Computed values

NaSrCu2ScZrSe6 (10-1) (space group P21, no. 4), against: TiO2
functional: band alignment (HSE06, as a correction to r2SCAN)
remark: about 1.8 eV less on a face of like energy
VBO relative to rutile TiO2 (HSE06, positive for a VBM below that of the rutile): -3.53 eV
lower of the electron and hole barriers from rutile TiO2 at the HSE06 level: -3.53 eV